DFT results

Calculations on Mo3 O5 (space group #15) with r2SCAN+U yield a current spin polarization P (maximized over direction) of 0.0 %, a maximum altermagnetic spin splitting of 0.00 eV, an avg. altermagnetic splitting ΔE_avg of 0.000 eV and an altermagnetic (AM) stabilisation energy ΔE = min(E_non-AM) − min(E_AM) of -42.6 meV per magnetic atom.
Calculations on In1 O6 Os2 (space group #136) with r2SCAN yield a current spin polarization P (maximized over direction) of 0.0 %, a maximum altermagnetic spin splitting of 0.00 eV, an avg. altermagnetic splitting ΔE_avg of 0.000 eV and an altermagnetic (AM) stabilisation energy ΔE = min(E_non-AM) − min(E_AM) of -29.3 meV per magnetic atom.
With r2SCAN+U, we obtain for Co1 Mn1 Nd2 O6 (space group #11) a current spin polarization P (maximized over direction) of 0.0 %, a maximum altermagnetic spin splitting of 0.00 eV, an avg. altermagnetic splitting ΔE_avg of 0.000 eV and an altermagnetic (AM) stabilisation energy ΔE = min(E_non-AM) − min(E_AM) of -7.7 meV per magnetic atom.
With r2SCAN, we obtain for Mn1 Na1 P1 (space group #129) a current spin polarization P (maximized over direction) of 0.0 %, a maximum altermagnetic spin splitting of 0.00 eV and an avg. altermagnetic splitting ΔE_avg of 0.000 eV.